DFT results

* Si at the Σ3(111)[11̄0] coherent twin boundary in fcc Cu, 1.51 solutes per nm² of boundary: GGA-PBEsol (remark: the same calculation in r2SCAN missed its lab check; the solute's site lies off the boundary plane) lowest segregation energy E_seg,min with respect to the most stable solute site in bulk Cu (negative if bound) -0.02 eV